Within r2SCAN molecular dynamics, the recoil ejection of Cl from the surface of (111)-oriented copper with 6.1 × 10¹⁴ chlorine atoms/cm² added to its bare surface (0.66 nm² slab at 0 K, outermost Cl with 3 bonds to substrate Cu, launched at 3.812 eV along the outward normal, single run) is found to have a magnetic moment from the spin density inside the Cl's atomic spheres at a simulation time of 13.27 fs of 0.00 Bohr magnetons, a magnetic moment from the spin density inside the Cl's atomic spheres at a simulation time of 24.9 fs of 0.00 Bohr magnetons, a magnetic moment from the spin density inside the Cl's atomic spheres at a simulation time of 41.75 fs of 0.00 Bohr magnetons, a magnetic moment from the spin density inside the Cl's atomic spheres at a simulation time of 63.04 fs of 0.00 Bohr magnetons and a magnetic moment from the spin density inside the Cl's atomic spheres at a simulation time of 84.55 fs of 0.35 Bohr magnetons.